Simulation summary

formula  symmetry  case  functional  remark  result
triclinic AlPOSe$_{3}$  P1, triclinic  -  GGA-PBEsol  -  static permittivity 8
cubic Be$_{4}$Se$_{3}$O  P$\bar{4}$3m, cubic  under uniaxial strain of +2% in the [110] direction, other dimensions fixed  GGA-PBEsol  without LO-TO splitting  top optical phonon 638 cm⁻¹
Li2CaCd2Te4  C2/m  -  r²SCAN  -  volume 31 Å³ per atom
Hf2Ru3Sn  P-3m1  -  HSE  -  calculated band gap 1.0 eV